First-principles data

cleavage of the Si–As bond between SiF3 and AsH2 by OH⁻ (aq), cluster model of arsenic-doped Si (1 M etchant, 3 more waters treated explicitly, associative channel) was studied in ωB97M-V/SMD//B3LYP-D4 (remark: this method missed its lab check; no saddle was found, so a constrained structure stands in for it), where its electronic energy change from the isolated reactants to the first TS (silicon–oxygen bond formation and hydrogen transfer) equals -18.8 kJ/mol.